First-principles data

Task: estimate the RPBE result for Mg at the Σ7 (321)[-111] symmetric tilt grain boundary in fcc Cu (one solute atom per 0.96 nm²) (remark: the same calculation in r2SCAN missed its lab check).
Answer: solute segregation energy to the lowest-energy site from a substitutional site in bulk Cu (negative if bound) -0.57 eV